Calculated properties

| Formula | Symmetry | System | Method | Remark | Result |
|---|---|---|---|---|---|
| GaAlSc2N4 | Pm | 1 + 1 superlattice | GGA-PBEsol | - | k (193 nm) 1.904; isotropically averaged refractive index n(λ → ∞) 2.491 |
| CdZnC2N4 | P-3m1 | 3 + 3 superlattice | GGA-PBEsol | - | k (193 nm) 1.359; isotropically averaged refractive index n(λ → ∞) 2.182; Δn (ne − no) 0.798 |
| scheelite yttrium orthoniobate | - | - | r²SCAN | doubtful: two programs disagree under PBEsol | k (193 nm) 0.821 |